an N dangling bond (backed by two Si) with added OH near the interface of Si4O5N2 on Si(001) (4.5 Å into the a-Si$_{4}$O$_{5}$N$_{2}$ from interface 2) was studied in HSE06 (remark: one site in one model; the site was built around H, so may be tight; a lower structure may be missing; not checked against measurements), where its binding energy with respect to a gas-phase OH radical, positive when bound, with charge q = 0 before and after equals 2.83 eV, its binding energy (positive if bound) relative to a free OH radical, Fermi level at the VBM of Si equals 2.48 eV, its OH binding energy vs. the free radical, positive when bound, E$_{F}$ at Si mid-gap equals 1.92 eV and its passivation energy relative to a free OH radical (positive for binding), E$_{F}$ at the conduction-band edge of Si equals 1.36 eV. Within HISS, N3≡Ga• + OH near the polar-face Si$_{3}$N$_{4}$/Al$_{0.25}$Ga$_{0.75}$N interface (0.6 Å from interface 1 on the Al$_{0.25}$Ga$_{0.75}$N side, metal-face Al$_{0.25}$Ga$_{0.75}$N(0001) in contact with Si$_{3}$N$_{4}$) (remark: one site in one model; the site was built around H, so may be tight; a lower structure may be missing; the passivant also bonds to other atoms; its depth differs with its charge; not checked against measurements) is found to have a binding energy with respect to a gas-phase OH radical, positive when bound, with charge q = 0 before and after of 5.52 eV and an E$_{bind}$ (gas-phase OH radical reference, >0 = bound), E$_{F}$ at midgap of Al$_{0.25}$Ga$_{0.75}$N of 4.44 eV.